Computed values

crystal	space group	method	hole mass (harmonic mean over directions) [m_e]
K2Zn3P2I2	Ima2	GGA-PBE	0.894